Calculated properties

* (0001) surface of β-Si3N4 terminated by NH2 (6.0 nm⁻²) and NH (6.0 nm⁻²), etch step (*N)SnF3 + HCl(g) → *NH + SnClF3(g) (HCl breaking the last Sn-N back bond; once the site has reacted with 2 HF; Sn in place of the reacting Si atom; the site also has a dative bond to *NH; the site also has a dative bond to *NH2), 1.50 nm² cell: HSE06-D3(BJ)//r²SCAN+rVV10 (remark: r2SCAN+rVV10 missed its lab check on barriers; a higher saddle may lie on the way; a proton is already shared or passed in the adsorbed state; the saddle covers only a later part of the step) ΔE‡ relative to the adsorbed reactants 1.39 eV
* TiN(111), with a full layer of NH in the places of the next N, reaction N-TiCl3* + NH3 + NH3 → N-TiCl2(NH2)* + NH3·HCl (co-reactant's ligand exchange; following N-H* + TiCl4 → N-TiCl3* + HCl; the grafted Ti is bonded to one N and two NH of the surface), 0.93 nm² cell: rev-vdW-DF2//r²SCAN+rVV10 (remark: r2SCAN+rVV10 missed its lab check on barriers; a higher saddle may lie on the way; the saddle covers only a later part of the step; the saddle covers only part of the step; the saddle may be that of another motion) forward reaction barrier from the adsorbed state 0.64 eV, ETS − E(separated reactants) -0.60 eV, activation energy of the reverse reaction starting from an intermediate 0.59 eV
* pristine GaAs(110), etch step *GaCl + Cl2(g) → *GaCl-Cl + Cl (on 1 As), where Cl is shared with Ga (Cl2 splitting its Cl-Cl bond; once the site has reacted with 1 Cl2), 1.35 nm² cell: r²SCAN+rVV10 (remark: not checked against measurements; a barrierless path may exist; a higher saddle may lie on the way; a lower path may exist; the molecule first splits at other atoms; the saddle covers only a later part of the step) ΔE‡ relative to the initial state of the path 0.78 eV, energy of the transition state with respect to the infinitely separated reactants -2.03 eV
* alpha-cristobalite SiO2 (101) surface bearing 4.9 F per square nanometre, ligand transfer F* + WCl6 → Cl* + WFCl5, which hands Cl to a top Si atom (originally bonded to 3 O and 1 F), 1.63 nm² cell: RPBE//r²SCAN+rVV10 (remark: r2SCAN+rVV10 missed its lab check on barriers) intrinsic barrier from the adsorbed state 2.32 eV, ETS − E_separated reactants 2.63 eV, reverse activation barrier relative to the adsorbed products 2.05 eV, overall activation energy with desorption included, taken as the largest climb from any state to a later one 2.63 eV
* otherwise H-covered Ge(001) with a (2×1) reconstruction, reaction Ga(CH3)2* + H* → GaCH3* + CH4(g) (elimination from an adsorbed fragment; the group's CH3 leaves with the other site's H) at the two atoms of one dimer (Ge-Ga(CH3)2 and Ge-H), 2.56 nm² cell: r²SCAN+rVV10 (remark: not checked against measurements) activation barrier 1.68 eV, Ea,rev (from adsorbed products) 1.27 eV
* pristine (10-10) facet of hexagonal wurtzite ZnO, etch step *OH + *OH → *O + H2O(g) (H2O forming from OH and a neighbouring OH; once the site has reacted with 2 HF), 1.34 nm² cell: HSE06-D3(BJ)//r²SCAN+rVV10 (remark: not checked against measurements; the initial surface may have a lower form) energy barrier 1.84 eV, Ea,rev (from adsorbed products) 1.34 eV
* adsorbate-free InP(110), reaction PH2C(CH3)3(g) → PHC(CH3)3* + H* (dissociative adsorption; PHC(CH3)3 goes to the In atom and H to the P atom) at two top atoms that face each other across a trough (bare In and bare P), 1.47 nm² cell: r²SCAN+rVV10 (remark: this method missed its lab check on barriers) barrier height ΔE‡ referenced to the adsorbed reactant state 0.67 eV, barrier height measured from the separated reactants -0.50 eV, Ea (reverse) 0.11 eV
* amorphous AlOF (a-AlOF), ligand transfer F* + AlH(CH3)2 → H* + AlF(CH3)2, which hands H to a top Al atom (originally bonded to 4 F and 2 O), 1.39 nm² cell: r²SCAN+rVV10 (remark: this method missed its lab check on barriers; a higher saddle may lie on the way; a lower path may exist; one site of one small amorphous model; the barrier may be largely the molecule's release from another site; the saddle may be that of another motion; the starting site has a lower form) intrinsic barrier from the adsorbed state 1.71 eV, ETS − E_separated reactants -0.29 eV, reverse activation barrier relative to the adsorbed products 1.37 eV